crystal & symmetry & functional & reflectance at 450 nm [%] & reflectance at 550 nm [%] & reflectance at 633 nm [%] & reflectance at 650 nm [%] \\
\hline
La2IrPtZn & #129 & r2SCAN & 50 & 50 & 56 & 56 \\
Hf2Pd9Pt & P4/mmm & r2SCAN & 57 & 58 & 56 & 55 \\
IrGaAl4 & #141 & r2SCAN & 48 & 39 & 43 & 47 \\
WB2 & Pmmn & r2SCAN & 46 & 48 & 49 & 49 \\
CaPd2Al2 & #139 & r2SCAN & 64 & 83 & 85 & 85 \\
Y2MgAu3Ga4 & #115 & r2SCAN & 48 & 51 & 52 & 51 \\
BaRhPdSn2 & #129 & r2SCAN & 47 & 54 & 61 & 62 \\
MoMn4Al & #216 & r2SCAN & 56 & 60 & 58 & 57 \\
BaLaAl2Ge2 & P-3m1 & r2SCAN & 42 & 44 & 44 & 44 \\
La5SnTe4 & #87 & r2SCAN+rVV10 & 26 & 30 & 31 & 31 \\
RbHg2 & #74 & r2SCAN & 34 & 19 & 19 & 21 \\
YCu5Ga2 & #71 & r2SCAN & 46 & 66 & 78 & 79 \\